DFT results

Formula  Space group  Case  Functional  Remark  Enthalpy with the P3121 phase taken as zero [meV/atom]
Se  C2/m, No. 12  at a pressure of 1.5 GPa  MACE-MPA-0 (machine-learned potential)  doubtful: it includes the strain energy of another functional's geometry  59.71
BPO₄  P2₁, No. 4  at a pressure of 15 GPa  PET-OMat-S+D3(BJ) (machine-learned potential)  -  75.13
AlSbO₄  P2₁, No. 4  at a pressure of 1.5 GPa  revPBE  doubtful: it includes the strain energy of another functional's geometry  54.93